Computed values

| Formula | System | Method | Remark | ΔBE(Si 2p) vs. the interior mean of defect-free Si [eV] | Initial-state term of the Si 2p XPS chemical shift, measured from the mean peak position within the Si layer of the defect-free model [eV] | Si 2p final-state shift, referenced to the mean peak position in the interior of the pristine Si [eV] |
|---|---|---|---|---|---|---|
| SiO2/Si(110) stack | Si atom (bonded to 4 Si at 2.35 to 2.42 Å; 1.3 Å from the defect's centre; 0.5 Å into the Si from the interface) at an O vacancy (charge 0; 0.6 Å into the amorphous SiO2 from the interface) in a stack | PBEsol ΔSCF on HSE06 geometries | atoms' shifts narrowly missed their lab check; one small model of the interface; the frozen core made Si's shifts 12% too large in test molecules | 0.04 | -0.12 | 0.16 |